DFT results

Crystal & System & Functional & Remark & Result \\
\hline
AlCpI2 adsorbed on Al-terminated Al3Ta(110) & - & detailed balance with unit sticking on RPBE//rev-vdW-DF2 & the same calculation in rev-vdW-DF2 missed its lab check on binding energies & log10 of the desorption rate constant in s⁻¹ at 200 °C 6.4; log10 of the desorption rate constant in s⁻¹ at 300 °C 8.4; log10 of the desorption rate constant in s⁻¹ at 400 °C 9.7 \\
am-InGaZnO₄ & Zn atom (bonded to 4 O; 3.60 Å from the defect) at an O vacancy (charge 0; the missing O was bonded to 1 Ga and 2 Zn; nearest metals Ga at 1.5 Å, Zn at 1.5 Å, Zn at 2.2 Å, Ga at 3.2 Å and Ga at 3.6 Å) & r2SCAN & not checked against measurements; a learned potential made the glass; with the core hole its sign may differ & initial-state Zn 1s core-level binding energy shift relative to the Zn average in the defect-free film -0.11 eV; initial-state Zn 1s core-level binding energy shift relative to the same atom in the defect-free structure 0.00 eV \\
N(CH₃)₂ on Mo(321) & 1.11 nm² surface supercell & rev-vdW-DF2 & - & Φ(θ = 0.9 nm⁻²) 4.04 eV; mean atoms-in-molecules (Bader) net charge per adsorbate at 0.9 per square nanometre -0.51 e; Φ(θ = 1.8 nm⁻²) 3.73 eV; mean atoms-in-molecules (Bader) net charge per adsorbate at 1.8 per square nanometre -0.52 e; Φ(θ = 2.7 nm⁻²) 3.50 eV; mean atoms-in-molecules (Bader) net charge per adsorbate at 2.7 per square nanometre -0.54 e \\
SiMe2(NMe2)2 adsorbed on bare rutile SnO2(110) & not dissociated, surface concentration 0.78E14 cm-2 & ωB97M-V//r2SCAN+rVV10 & not checked against measurements; depends on the slab's thickness; at best metastable, as a reacted form is lower in r2SCAN+rVV10 & adsorption energy E_ads (negative = exothermic) -2.57 eV \\